Computed values

According to rev-vdW-DF2, ThTe3 in No. 63 has a volume of 32 Å³ per atom.

According to r2SCAN, the TiP2 (010) surface in No. 36 has a γ_surf of 1.0 J/m².